First-principles data

Calculations on a neutral Se vacancy in TiSe5 [Cmcm] (site 8f at 0 0.43 0.65, Se-rich) with r2SCAN+rVV10 yield a formation energy before relaxation of 1.47 eV and a net moment change of 0.0 μB.
With r²SCAN, we obtain for a neutral Li monovacancy in Föppl-structure Li2O2 (site 2c at 1/3 2/3 0.25, Li-rich) a formation energy before relaxation of 4.13 eV and a net moment change of 1 μB.
Calculations on a neutral Mg monovacancy in MgMoN2 [P63/mmc] (Mg-rich) with r²SCAN yield a formation energy before relaxation of 2.85 eV and a net moment change of 0.0 μB.
Calculations on a neutral F monovacancy in CuAu2F8 [P21/c] (site 4e at 0.08 0.73 0.25, F-rich) with r²SCAN yield a formation energy before relaxation of 2.88 eV and a net moment change of 1 μB.
Calculations on a neutral Bi monovacancy in BiTaO4 [P-1] (site 2i at 0.27 0.12 0.88, Bi-rich) with r²SCAN yield a formation energy before relaxation of 8.73 eV and a net moment change of 1 μB.
Calculations on a neutral Rb monovacancy in RbLaSiS4 [Pnma] (Rb-rich) with r2SCAN+rVV10 yield a formation energy before relaxation of 4.67 eV.
With r²SCAN, we obtain for a neutral O monovacancy in Ruddlesden–Popper Ba3Sn2O7 (site 2b at 0 0 0.5, O-rich) a formation energy before relaxation of 4.65 eV and a net moment change of 0.0 μB.
With r²SCAN, we obtain for a neutral Hg monovacancy in stannite Cu2HgSnSe4 [I-42m] (Hg-rich) a formation energy before relaxation of 1.24 eV and a net moment change of 0.0 μB.
Calculations on a neutral Se vacancy in 2H-MoSe2 [P63/mmc] (Se-rich) with r2SCAN+rVV10 yield a formation energy before relaxation of 3.27 eV and a net moment change of 0.0 μB.
With r²SCAN, we obtain for a neutral Se monovacancy in monoclinic NiCo2Se4 (site 4i at 0.13 0 0.46, Se-rich) a formation energy before relaxation of 1.99 eV and a net moment change of 0.7 μB.
Calculations on a neutral Ca monovacancy in Ca5V3O13 [P63/m] (site 4f at 1/3 2/3 0.0, Ca-rich) with r²SCAN yield a formation energy before relaxation of 12.11 eV and a net moment change of 0.0 μB.
With r²SCAN, we obtain for a neutral Al vacancy in theta-Fe4Al13 [C2/m] (site 2a at 0 0 0, Al-rich) a formation energy before relaxation of 1.90 eV and a net moment change of 0.0 μB.
With r²SCAN, we obtain for a neutral O vacancy in Gd2ZnO4 [C2/m] (site 4i at 0.3 0 0.93, O-rich) a formation energy before relaxation of 5.35 eV and a net moment change of 0.0 μB.
With r²SCAN, we obtain for a neutral O monovacancy in orthorhombic perovskite CuSeO3 (site 8d at 0.21 0.07 0.58, O-rich) a formation energy before relaxation of 2.53 eV and a net moment change of -2 μB.
With r²SCAN, we obtain for a neutral Bi monovacancy in Ca2Bi2O5 [P21/c] (Bi-rich) a formation energy before relaxation of 6.93 eV and a net moment change of 1 μB.
Calculations on a neutral Ge monovacancy in WGe2 [I4/mmm] (Ge-rich) with r²SCAN yield a formation energy before relaxation of 1.93 eV and a net moment change of 0.0 μB.